DFT results

first transition state in the aqueous cleavage of the Si-B bond of SiH2(OH)-BH3⁻ (a cluster model of boron-doped silicon) by acid hydrolysis with H3O⁺, 3 further explicit waters, etchant at 1 mol/L, direct path with no adduct; at this point: H transfer / B3LYP-D4/C-PCM / internuclear distance of the scissile Si–B bond to the leaving group 2.001 Å / absolute value of the imaginary frequency 320 cm^-1